DFT results

DFT-r2SCAN predicts that N_O near the a-HfO2/a-In3GaZn2O8 interface (2.6 Å into the amorphous In3GaZn2O8 from interface 1) (remark: one site in one model; shallow levels aren't counted; includes a wider rearrangement of the stack; a more oxidized form may be more stable; its depth differs with its charge) has a stable charge state at the a-In3GaZn2O8 VBM of 5 e and an equilibrium charge state at EF = EC in a-In3GaZn2O8 of -1 e.